DFT results

1. SnHfSSe3 (P3m1): B3LYP calculated energy band gap 1.4 eV
2. manganese bismuth telluride (MnBi2Te4), 2D sheet, both in-plane lattice constants changed by +3%: DFT-PBE calculated energy band gap 0.6 eV
3. tungsten rhenium oxide (W3ReO12) (P4/mmm): LAK calculated energy band gap 0.0 eV
4. VTiCN (P3m1), using the TiNbCN cell parameters: DFT-PBEsol calculated energy band gap 0.0 eV
5. low quartz (silicon(IV) oxide), (0001) biaxial strain, ε = +1%: HSE06@PBE calculated energy band gap 7.6 eV [lab value: unstrained SiO2 (quartz, P3121): band gap = 9.0 eV (approximate)]
6. layered lithium cobalt dioxide: GW (G₀W₀@PBE) calculated energy band gap 1.9 eV
7. gallium aluminum nitride (GaAlN2) (Pmn21): B3LYP+D3(BJ)-ATM calculated energy band gap 4.3 eV
8. potassium tantalum niobium oxide (K2TaNbO6) (R3m), (0001) biaxial strain, ε = +0.75%: DFT-r2SCAN calculated energy band gap 2.7 eV [lab value: unstrained KTa0.5Nb0.5O3 (alloy): band gap = 3.6 eV]
9. PtNi4 (C2/m), spins ferromagnetic: DFT-PBEsol calculated energy band gap 0.0 eV
10. W4S5Se3 (P3m1), (0001) biaxial strain, ε = -2%: PBE0 calculated energy band gap 1.7 eV
11. WMoO6, sheet, +2.4% biaxial strain in its plane: HSE06@PBE calculated energy band gap 3.4 eV
12. Cd2Y2KCsN4 (I-42m): HSE06@PBE calculated energy band gap 1.1 eV
13. beryllium zinc telluride (BeZn3Te4) (Cc): HSE06@PBE calculated energy band gap 2.4 eV
14. HfZr3O8 (Pm): HSE06@PBE calculated energy band gap 6.2 eV
15. Mg3CdS2Te2 (Cmm2): HSE06@PBE calculated energy band gap 2.1 eV
16. Zn2Cd2Se2TeS (P3): DFT-PBEsol calculated energy band gap 0.9 eV
17. nitrate of potash (R3m), +3% strain along [1-100], no Poisson relaxation: HSE06@PBE calculated energy band gap 5.1 eV
18. Tl-In-Bi compound Tl2InBi3 (P-3m1): DFT-PBE calculated energy band gap 0.0 eV
19. Al2PAs (P3m1): B3PW91 calculated energy band gap 2.8 eV
20. Ga2AsBr (R3m): PBE0@PBE (remark: doubtful: the step to a band edge, which was taken from another method's bands, may not hold here) calculated energy band gap 2.4 eV
21. lithium bismuthate (R-3c), +2% (0001) biaxial strain, out-of-plane dimension fixed: PBE0@PBE calculated energy band gap 2.0 eV [lab value: unstrained LiBiO3 (Pccn): optical gap = 1.7 eV (diffuse reflectance)]
22. ilmenite-type zinc metagermanate, (10-10) biaxial strain, ε = +1%: RPBE+D3 calculated energy band gap 2.1 eV
23. 4H-zinc monosulfide, initial space group P63mc, form 1: DFT-r2SCAN calculated energy band gap 2.6 eV [lab value: band gap = 3.85 eV (4H)]
24. HfGeTi2O8 (P2), (001) biaxial strain, ε = +2.4%: GLLB-SC calculated energy band gap 4.8 eV
25. zirconium rhenium sulfide (ZrReS4) (P-6m2), (0001) biaxial strain, ε = -0.5%: PBE+D3(BJ) calculated energy band gap 0.0 eV
26. hafnium zirconium vanadium oxide (HfZr2VO8) (Pmm2): DFT-PBE calculated energy band gap 0.0 eV
27. manganese molybdenum nitride (MnMoN2) (P63/mmc): AM05 calculated energy band gap 0.0 eV
28. rubidium iron tetrafluoride (P4/mmm): DFT-HSE06 calculated energy band gap 4.8 eV
29. GeSiN2O (P21), +1.5% biaxial strain in the (100) plane: DFT-PBE calculated energy band gap 3.4 eV
30. TiRu2IrO8 (P2/m), +1.6% uniaxial strain along [100]: vdW-DF2 calculated energy band gap 0.0 eV
31. indium gallium selenide (InGa3Se4) (P3m1), ε_[11-20] = -2.4%, uniaxial: HSE06+D3(BJ) calculated energy band gap 1.6 eV
32. bismuth tin oxide (Fd-3m), using the Bi2Ru2O7 cell parameters: DFT-r2SCAN calculated energy band gap 3.2 eV [lab value: unstrained Bi2Sn2O7 (phase not stated): optical gap = 2.75 eV (Tauc plot, hydrothermal powder, UV-vis diffuse reflectance)]